Calculated properties

formula, space group, case, functional, result
NaAuO, Cmme, -, HSE06, calculated Eg 3.06 eV
Co-Ni compound Co2Ni, I4/mcm, -, SCAN, net spin moment 1.52 μ_B/atom
Ti4GaC2Bi, P-6m2, +1.5% uniaxial strain along [0001], PET-OMat-S (machine-learned potential), volume per atom 15.2 Å3/atom
C15 ThIr2, -, -, PBEsol, electronic density of states near the Fermi level (within about 0.2 eV) 0.962 states/eV per atom; shear modulus (VRH average) 86.37 GPa; VRH Young's modulus 229.8 GPa; C11 308.0 GPa; C12 184.0 GPa; C44 107.9 GPa